{"compound": "NbRh3", "space_group": "P63/mmc", "method": "HISS+SOC", "calculated band gap [eV]": 0.00}
{"compound": "C14H24Ge2", "space_group": "C2/m, No. 12", "method": "DFT-LDA", "remark": "doubtful", "hole mass (harmonic mean over directions) [m_e]": 7.332}
{"compound": "Li2Ga2Se3Te", "space_group": "C2", "method": "SevenNet-0 (machine-learned potential)", "lowest optical phonon at the zone centre (negative if imaginary) [cm⁻¹]": 51.15}
{"compound": "sphalerite-type cadmium(II) selenide", "system": "+0.75% uniaxial strain along [111]", "method": "GLLB-SC", "calculated smallest direct gap [eV]": 1.343, "experiment": "unstrained CdSe (zincblende, F-43m): band gap 1.7 eV (300 K)"}
{"compound": "Pb4Sn4SeTe7", "space_group": "R3m", "system": "at 6 GPa", "method": "DFT (PBEsol)", "volume [Å³/atom]": 28.5}
{"compound": "ScZr5", "space_group": "Cm, No. 8", "system": "at 0.5 GPa", "method": "DFT (PBEsol)", "density of states within about 0.2 eV of the Fermi level [states/eV per atom]": 0.774}
{"compound": "CdMg2SSe2", "space_group": "Imm2", "method": "DFT (r2SCAN)", "calculated band gap [eV]": 2.63}
{"compound": "Te4As3PO2", "space_group": "Cm, No. 8", "method": "r2SCAN+D3(BJ)", "remark": "doubtful: it includes the strain energy of another functional's geometry", "energy of formation [eV/atom]": -0.21}
{"compound": "titanium(II) oxide", "space_group": "P-62m, No. 189", "system": "+0.75% biaxial strain in the (0001) plane", "method": "vdW-DF3-opt1", "remark": "doubtful: the average over energy may be far from the value at the Fermi level itself, and can even change the other way", "density of states within about 0.2 eV of the Fermi level [states/eV per atom]": 0.155}
{"compound": "Nb3MoSe2Te6", "space_group": "P3m1, No. 156", "system": "-1% uniaxial strain along [1-100]", "method": "DFT-LDA", "calculated band gap [eV]": 0.00}
{"compound": "AuAl", "space_group": "P21/m", "method": "PET-MAD-S 1.6 (machine-learned potential)", "remark": "doubtful: it relaxed to a cell whose proportions differ from the given one's by over 8%", "energy of formation [eV/atom]": -0.40, "experiment": "AuAl (phase not stated): formation enthalpy -18.5 kcal/mol (298 K)"}
{"compound": "Nb2Rh2InSb", "space_group": "I-42d", "method": "DFT (PBEsol)", "energy of formation [eV/atom]": -0.42}
{"compound": "MgCdB4", "space_group": "Fmmm, No. 69", "method": "PET-MAD-S 1.6 (machine-learned potential)", "bulk modulus [GPa]": 149}
{"compound": "zirconium(IV) molybdate", "space_group": "C2/m, No. 12", "system": "+1.6% uniaxial strain along [001]", "method": "HSE06+D3(BJ)", "calculated smallest direct gap [eV]": 4.455}
{"compound": "Ca2CoNi3", "space_group": "C2/m, No. 12", "system": "+1.2% uniaxial strain along [010]", "method": "hybrid DFT (HSE06)", "calculated band gap [eV]": 0.00}
{"compound": "ZrGeW2Si2", "space_group": "Amm2, No. 38", "method": "DFT (PBEsol)", "volume [Å³/atom]": 15.4}